DFT results

Calculations on a C atom (bonded to H, C and N; 3.0 Å above the adsorbate-free surface's top heavy atom) of intact adsorbed imidazole on bare TiN(100) (coverage 0.86 per nm²) with r²SCAN ΔSCF on r²SCAN+rVV10 geometries (remark: not checked against measurements) yield an initial-state part of the C 1s shift (relative to C bonded to H, C and N in gaseous imidazole, 1.37 and 1.37 Å from its heavy neighbours, after adding the adsorbate-free surface's work function) of 1.19 eV. With r²SCAN ΔSCF on r²SCAN+rVV10 geometries, we obtain for a C atom (in CF; bonded to F, and to O and Al of the surface) of reacted CF2 (split into CF (on Al and O) and F (on Al)) on Al2O3(0001) (α phase, clean surface) (coverage 0.73 per nm²) (remark: not checked against measurements; other products may be lower) an initial-state C 1s chemical shift referenced to C bonded to 2 F atoms in the free CF2 molecule of -0.96 eV. With r²SCAN ΔSCF on r²SCAN+rVV10 geometries, we obtain for a C atom (bonded to 3 H and C) of intact adsorbed EtSH on bare Co(0001) (coverage 1.19 per nm²) (remark: not checked against measurements; at best metastable, as a reacted form is lower) an initial-state part of the C 1s shift (relative to C bonded to 3 H and C in gaseous EtSH, after adding the adsorbate-free surface's work function) of 1.37 eV. With r²SCAN ΔSCF on r²SCAN+rVV10 geometries, we obtain for a C atom (in C4H10NSi; bonded to 3 H and C; one of 2 alike) of reacted SiH3(NEt2) (split into C4H10NSi (on Ir) and 3 × H (on Ir)) on clean Ir(111) (coverage 0.98 per nm²) (remark: not checked against measurements; other products may be lower) an initial-state part of the C 1s shift (relative to C bonded to 3 H and C in gaseous SiH3(NEt2), after adding the adsorbate-free surface's work function) of 1.13 eV. With r²SCAN ΔSCF on r²SCAN+rVV10 geometries, we obtain for a C atom (bonded to 3 H and O; one of 4 alike) of intact adsorbed Hf(OMe)4 on clean Ru(0001) (coverage 0.99 per nm²) (remark: not checked against measurements) an initial-state part of the C 1s shift (relative to C bonded to 3 H and O in gaseous Hf(OMe)4, after adding the adsorbate-free surface's work function) of 1.17 eV. Calculations on a C atom (bonded to 3 H and N; C-N 1.45 Å; one of 2 alike) of intact adsorbed Ta(NMe2)5 on bare CoSi2(111), ending in a Si-Co-Si trilayer (coverage 0.91 per nm²) with r²SCAN ΔSCF on r²SCAN+rVV10 geometries (remark: not checked against measurements; at best metastable, as a reacted form is lower) yield an initial-state part of the C 1s shift (relative to C bonded to 3 H and N in gaseous Ta(NMe2)5, after adding the adsorbate-free surface's work function) of 2.07 eV. With r²SCAN ΔSCF on r²SCAN+rVV10 geometries, we obtain for a C atom (in C3H5O2; bonded to 2 O and C) of reacted EtCOOH (split into C3H5O2 (on Si) and H (on O)) on dried amorphous SiO2 surface with strained, exposed Si and a free OH density of 1.4 nm⁻² (coverage 0.69 per nm²) (remark: not checked against measurements; one small patch, and a learned potential made the glass; the surface is metastable, as it has a lower form; other products may be lower) an initial-state part of the C 1s shift (relative to C bonded to 2 O and C in gaseous EtCOOH) of 0.97 eV. With r²SCAN ΔSCF on r²SCAN+rVV10 geometries, we obtain for a C atom (in C8H10O2Ru; bonded to 3 H and C; one of 2 alike) of the adsorbed product of the step Ru(dmbd)(CO)3 → Ru(dmbd)(CO)2* + CO* (dmbd = 2,3-dimethylbutadiene) on clean Mo(110) (coverage 0.89 per nm²) (remark: not checked against measurements; the product may have lower forms) an initial-state part of the C 1s shift (relative to C bonded to 3 H and C in gaseous Ru(dmbd)(CO)3, after adding the adsorbate-free surface's work function) of 0.15 eV. Calculations on a C atom (bonded to 3 H and C) of intact adsorbed BuOH on clean Cu(111) (coverage 1.14 per nm²) with r²SCAN ΔSCF on r²SCAN+rVV10 geometries (remark: not checked against measurements) yield an initial-state part of the C 1s shift (relative to C bonded to 3 H and C in gaseous BuOH, after adding the adsorbate-free surface's work function) of 0.97 eV. Calculations on a C atom (in C5H9N2, which has no bond to the surface; bonded to H and 2 N) of reacted 1,3-dimethylimidazol-2-ylidene (turned into C5H9N2 (with H from the slab, with no bond to the surface)) on H:Si0.5Ge0.5(100)-(2×1) with both atoms of every dimer singly H-terminated (coverage 0.82 per nm²) with r²SCAN ΔSCF on r²SCAN+rVV10 geometries (remark: not checked against measurements; one random arrangement of the alloy; other products may be lower) yield an initial-state part of the C 1s shift (relative to C bonded to 2 N in gaseous IMe) of 3.31 eV. With r²SCAN ΔSCF on r²SCAN+rVV10 geometries, we obtain for a C atom (in C8H13Pt; bonded to 3 C and Pt) of reacted Pt(MeCp)Me3 (split into C8H13Pt (on Si) and CH3 (on Si)) on bare NiSi (010) substrate (Pnma axes, b < a, c) (coverage 0.89 per nm²) (remark: not checked against measurements; the thin slab distorts; the surface is metastable, as it has a lower form; other products may be lower) an initial-state part of the C 1s shift (relative to C bonded to 3 C and Pt in gaseous Pt(MeCp)Me3, after adding the adsorbate-free surface's work function) of 1.09 eV. With r²SCAN ΔSCF on r²SCAN+rVV10 geometries, we obtain for a C atom (in C7H5CoO2; bonded to O and Co) of reacted CoCp(CO)2 (inserted into a surface Si-Si bond) on Si(100)-(2×1), with one F on each dimer atom (coverage 0.85 per nm²) (remark: not checked against measurements; other products may be lower) an initial-state part of the C 1s shift (relative to C bonded to O and Co in gaseous CoCp(CO)2) of 1.07 eV. Calculations on the hydrogen-carbon pair (H_{i}–C_{i}) in 4H-silicon carbide (4H polytype, charge +1, on the C site with 4 Si at 1.88 to 1.90 Å, atom: C with 1 H at 1.09 Å, 1 C at 1.34 Å and 2 Si at 1.86 Å, part of the defect) with r²SCAN ΔSCF (remark: such values missed their lab check) yield a C 1s initial-state CLS vs. site-averaged C in the defect-free host of 1.12 eV and a final-state relaxation contribution to the C 1s BE shift from the perfect-lattice C site average of 0.22 eV. With r²SCAN ΔSCF on r²SCAN+rVV10 geometries, we obtain for a C atom (bonded to 4 F) of intact adsorbed CF4 on hydroxylated m-HfO2(-111) with terminal and bridging OH coverages of 2.3 and 2.3 nm⁻² (coverage 0.76 per nm²) (remark: not checked against measurements) an initial-state C 1s chemical shift referenced to C bonded to 4 F atoms in the free CF4 molecule of 0.59 eV. With r²SCAN ΔSCF on r²SCAN+rVV10 geometries, we obtain for a C atom (bonded to 3 F and C; C-F 1.34 to 1.35 Å, C-C 1.53 Å) of intact adsorbed hexafluoroacetylacetone (enol) on β-Si3N4(0001) (6.0 NH2/nm², 6.0 NH/nm²) (coverage 0.67 per nm²) (remark: not checked against measurements; at best metastable, as a reacted form is lower) an initial-state part of the C 1s shift (relative to C bonded to 3 F and C in gaseous Hhfac, 1.32, 1.34, 1.35 and 1.54 Å from its heavy neighbours) of -2.24 eV. With r²SCAN ΔSCF on r²SCAN+rVV10 geometries, we obtain for a C atom (bonded to H, O and 2 C) of intact adsorbed iPrOH on bare cubic TaN(100), distorted (coverage 0.65 per nm²) (remark: not checked against measurements; the thin slab distorts; the surface is metastable, as it has a lower form; the slab is probably too thin, so it may be 0.4 eV off) an initial-state part of the C 1s shift (relative to C bonded to H, O and 2 C in gaseous iPrOH, after adding the adsorbate-free surface's work function) of 1.25 eV. With r²SCAN ΔSCF on r²SCAN+rVV10 geometries, we obtain for a C atom (bonded to 3 H and Si; one of 2 alike) of intact adsorbed SiMe2(NMe2)2 on bare RuAl(110) surface (coverage 1.00 per nm²) (remark: not checked against measurements) an initial-state part of the C 1s shift (relative to C bonded to 3 H and Si in gaseous SiMe2(NMe2)2, after adding the adsorbate-free surface's work function) of 1.77 eV. With r²SCAN ΔSCF on r²SCAN+rVV10 geometries, we obtain for a C atom (in CH3Zn; bonded to 3 H and Zn) of reacted ZnMe2 (split into CH3Zn (on Al and Ni) and CH3 (on Al and Ni)) on bare NiAl(110) surface (coverage 1.08 per nm²) (remark: not checked against measurements; other products may be lower) an initial-state part of the C 1s shift (relative to C bonded to 3 H and Zn in gaseous ZnMe2, after adding the adsorbate-free surface's work function) of 0.49 eV. Calculations on a C atom (bonded to 3 H and C) of intact adsorbed EtSH on bare Al(111) (coverage 0.91 per nm²) with r²SCAN ΔSCF on r²SCAN+rVV10 geometries (remark: not checked against measurements) yield an initial-state part of the C 1s shift (relative to C bonded to 3 H and C in gaseous EtSH, after adding the adsorbate-free surface's work function) of 0.85 eV. With PBEsol ΔSCF on HSE06 geometries, we obtain for a C atom (bonded to 4 Si at 1.90 to 1.96 Å; 1.9 Å from the defect's centre; 1.2 Å into the 4H-SiC from the interface at the Si face (0001) of 4H-SiC) at a Si dangling bond (backed by three C) (charge 0; spin moment 1 μB; 0.7 Å into the 4H-SiC from the interface at the Si face (0001) of 4H-SiC) in a stack of SiO2/4H-SiC stack with (0001) and (000-1) interfaces (model 3) (remark: atoms' shifts narrowly missed their lab check; one small model of the interface) a C 1s ΔBE, initial-state part (with defect minus without, same atom) of 0.12 eV and a final-state (screening) contribution to the C 1s binding energy shift relative to the same atom in the defect-free structure of -0.08 eV. Calculations on a C atom (bonded to 3 H and Si; one of 2 alike) of intact adsorbed SiMe2(NMe2)2 on clean Rh(111) (coverage 1.01 per nm²) with r²SCAN ΔSCF on r²SCAN+rVV10 geometries (remark: not checked against measurements) yield an initial-state part of the C 1s shift (relative to C bonded to 3 H and Si in gaseous SiMe2(NMe2)2, after adding the adsorbate-free surface's work function) of 2.18 eV.